Computed values

1. alpha-cristobalite SiO2 (101) surface carrying 4.9 × 10¹⁴ single silanols/cm², band of the Si-O stretch of O bonded to Si and Zn (one mode per cell) at the reacting site after the step O-SiMe3* + ZnEt2 → O-ZnEt* + SiMe3Et (earlier: SiMe3(NMe2) binds at O-H and loses NMe2 as HNMe2), cell covering 1.6 square nanometres: r2SCAN+rVV10 (remark: such values missed their lab check in r2SCAN+rVV10; the product may have lower forms) harmonic frequency 1093 cm-1, harmonic band position after H → D exchange 1096 cm-1